Simulation summary

DFT-LDA run on Nb₃WO₈ [C222] finished: volumetric mass density = 7.338 g/cm³, average nearest-neighbour interatomic distance = 1.979 Å, cell length a = 5.614 Å, b-axis length = 8.483 Å, c-axis lattice parameter = 5.612 Å, mean Nb–neighbor distance (6 nearest neighbors) = 2.029 Å
GGA-PBE run on CsCl-type ScAg (110) surface, 7.3 Å thick layer finished: specific surface energy = 1.1 J/m²
GGA-PBEsol run on HfZrGe₂S₈ [P422], N_S defect, x_N = 6.25% finished: cell length a = 6.292 Å, c-axis lattice parameter = 5.508 Å, avg. dopant–NN distance = 1.883 Å, atomic volume change ΔΩ/Ω0 = -2.736 %
GGA-PBE run on fluorite-type nickel disilicide (111) surface, 12.6 Å thick layer finished: specific surface energy = 1.0 J/m²
rigid-ion Morse (force field) run on barium zirconate (BaZrO₃) [I4/mcm], (100) slab, 11.9 Å thick layer (remark: doubtful) finished: specific surface energy = 2.1 J/m²
GGA-PBEsol run on AlB₃P₄, ultrathin sheet finished: conduction band minimum below the vacuum level = 3.9 eV
GGA-PBE run on LiBe₂PbGe [P4/nmm] finished: cell length a = 3.926 Å, c-axis lattice parameter = 11.07 Å
HSE run on α-lead orthovanadate, In_Pb defect (8-fold site), substitution level 1/6 finished: calculated widest gap in the density of states around EF = 2.892 eV, calculated gap between the highest occupied and lowest unoccupied levels = 0.000 eV
GGA-PBEsol run on MnFe2Ni9 [P-3m1] finished: average DOS within approximately ±0.4 eV of the Fermi level = 0.793 states/eV per atom, electron spin polarization in an energy window around EF = -36.66 %, maximum atom-resolved spin moment = 3.084 μ_B
GGA-PBE run on bixbyite indium oxide, Oᵢ (q = 0) defect, 40-atom supercell finished: maximum displacement of a host atom from its unrelaxed position = 0.526 Å
r²SCAN run on tetragonal silver indium sulfide, Zn_Ag defect, x_Zn = 25% finished: cell length a = 5.821 Å, c-axis lattice parameter = 11.57 Å, avg. dopant–NN distance (4 neighbors) = 2.373 Å, atomic volume change ΔΩ/Ω0 = -0.368 %
r²SCAN run on Ge7Si5 [R3] finished: cell length a = 6.788 Å, c-axis lattice parameter = 19.43 Å
HSE06@PBE run on ZrSnS₄ [P3̄m1], Se_S defect (site 2 of 4), substitution level 1/24 finished: calculated widest gap in the density of states around EF = 1.743 eV, calculated gap between the highest occupied and lowest unoccupied levels = 1.743 eV
GGA-PBEsol run on VNbC2 [R-3m], (10-10) surface, 4.4 Å film finished: vacuum work function = 4.2 eV
GGA-PBEsol run on YLuO₃ [R3c] finished: bulk elastic modulus = 153 GPa
WC run on MoSTe [R3m], ultrathin sheet, 2-layer (remark: doubtful) finished: vacuum work function = 5.9 eV